compound, system, method, remark, O(film)–Ir(electrode) contacts per unit interface area [per nm²], d_min(O_film–Ir_electrode) [Å], average O(film)–Ir(electrode) bond length [Å], Hf(film)–O(electrode) contacts per unit interface area [per nm²], d_min(Hf_film–O_electrode) [Å], average Hf(film)–O(electrode) bond length [Å]
short-circuited IrO₂(100)/Hf₀.₅Zr₀.₅O₂(001)/IrO₂(100) capacitor with a polar Pca2_1 film and O-terminated electrodes, "10 cation planes thick, ordered alloy, rutile IrO2 strained to fit the film, abrupt single-domain model, polarization counted from cubic fluorite, at the interface that the polarization points toward", r2SCAN+rVV10, not checked against measurements; the film became distorted at an interface; the film reconstructed here, 7.6, 1.90, 2.02, 5.0, 2.03, 2.12